HSE06 hybrid DFT gives Ga_Mo in 2H-molybdenum ditelluride (remark: this charge state isn't settled) a distance from the Ga atom to its nearest neighbour, Te (charge +1) of 2.67 Å, a displacement of the Ga atom from the lattice site (charge +1) of 1.07 Å, a distance from the Ga atom to its nearest neighbour, Te (charge 0) of 2.66 Å, a displacement of the Ga atom from the lattice site (charge 0) of 1.10 Å, a distance from the Ga atom to its nearest neighbour, Te (charge -1) of 2.75 Å and a displacement of the Ga atom from the lattice site (charge -1) of 0.09 Å.